DFT results

At the r2SCAN + harmonic transition-state theory level, an O vacancy near the interface of SiO2 on the polar faces of GaN (1.1 Å into the amorphous SiO2 from interface 2, the N face, (000-1), of GaN against SiO2, total charge 0, reaction: Si-Si + H2O → Si-OH + H-Si) (remark: one path at one site in one model; an end point may not be fully relaxed; only H's modes are counted; no tunnelling; not checked against measurements) shows a kinetic isotope effect on the forward rate, hydrogen over deuterium (at 125 °C) of 4.5 and a kinetic isotope effect on the forward rate, hydrogen over deuterium (at 400 °C) of 2.6.
At the r2SCAN+rVV10 + harmonic transition-state theory level, an S vacancy near the interface of amorphous SiO2 on monolayer MoS2 (1.5 Å into the monolayer MoS2 from interface 2, total charge +1, reaction: H in the S vacancy → the vacancy + H on a nearby anion) (remark: one path at one site in one model; may include a change elsewhere in the stack; only H's modes are counted; no tunnelling; not checked against measurements) shows a kinetic isotope effect on the forward rate, hydrogen over deuterium (at 125 °C) of 0.9, a kinetic isotope effect on the forward rate, hydrogen over deuterium (at 400 °C) of 1.1, a kinetic isotope effect on the reverse rate, hydrogen over deuterium (at 125 °C) of 2.5 and a kinetic isotope effect on the reverse rate, hydrogen over deuterium (at 400 °C) of 1.8.
At the r2SCAN+rVV10 + harmonic transition-state theory level, an O vacancy near the interface of amorphous Al2O3 on SnO(001) (6.0 Å into the amorphous Al2O3 from interface 1, total charge +1, reaction: H in the O vacancy → the vacancy + H on a nearby anion) (remark: one path at one site in one model; only H's modes are counted; no tunnelling; not checked against measurements) shows a kinetic isotope effect on the forward rate, hydrogen over deuterium (at 125 °C) of 1.8, a kinetic isotope effect on the forward rate, hydrogen over deuterium (at 400 °C) of 1.6, a kinetic isotope effect on the reverse rate, hydrogen over deuterium (at 125 °C) of 3.6 and a kinetic isotope effect on the reverse rate, hydrogen over deuterium (at 400 °C) of 2.2.
At the r2SCAN + harmonic transition-state theory level, oxygen vacancy (V_O) in the vicinity of the GeO2/Ge(001) interface (1.9 Å into the amorphous GeO2 from interface 1, total charge 0, reaction: Ge-Ge + HF → Ge-F + H-Ge) (remark: one path at one site in one model; an end point may not be fully relaxed; only H's modes are counted; no tunnelling; not checked against measurements) shows a kinetic isotope effect on the forward rate, hydrogen over deuterium (at 125 °C) of 4.1 and a kinetic isotope effect on the forward rate, hydrogen over deuterium (at 400 °C) of 2.4.